First-principles data

Compound	Symmetry	System	Functional	Remark	Result
yttrium-doped Hf0.25Zr0.75O2, antipolar orthorhombic phase (Pbca), 12.5% of cation sites doped, 3.12% of oxygen sites vacant as compensation	-	stress-free, one quasi-random Zr21Hf7Y4O62 cell	r²SCAN+rVV10	not checked against measurements	theoretical E_gap (counting any defect levels) 4.2 eV
MoO2Br2* + H* → MoO2Br* + HBr* on Mo/Si-terminated tetragonal MoSi2(110)	-	-	rev-vdW-DF2	this method missed its lab check; the saddle is mainly another motion than the bond's breaking	ΔE‡ from the separately adsorbed reactants 1.50 eV
aluminum antimonide AlSb	#216	substitutional Te on the Sb site at the Sb-core 90° Shockley partial, Burgers vector 1/6⟨112⟩, line along ⟨110⟩, glide plane (111), core structure: glide set, with the double-period reconstruction, one defect per 17.5 Å of line	HSE06 on r²SCAN geometries	not checked against measurements; includes the potential of a charged line, which depends on the cell	charge transition level ε(+1/-1) at the dislocation core, relative to the bulk VBM 0.43 eV; charge transition level ε(-1/-2) at the dislocation core, relative to the bulk VBM 0.86 eV
solid Cr(C6H6FN)(CO)3 (C6H6FN has SMILES Nc1ccc(F)cc1)	-	molecular crystal, space group Pnma, 4 formula units per primitive cell	rev-vdW-DF2	-	dens. 1.822 g cm⁻³; minimum lattice parameter, min(a, b, c) 8.197 angstrom; median(a, b, c) 8.722 angstrom; lattice constant along the longest cell axis 12.600 angstrom; lowest optic mode frequency at the Brillouin-zone centre 30 cm⁻¹